NbRu2Al [Fm-3m], Ga substituting for Al, 1 in 8; GGA-PBEsol; substitution energy: 0.53 eV